Computed values

Ba₄H₂O₅ (space group P3̄m1, #164) was studied in derived from G0W0 with the Bethe-Salpeter equation (from r²SCAN), where its calculated optical bandgap mismatch relative to a target of 2.1 eV equals 1.65 eV.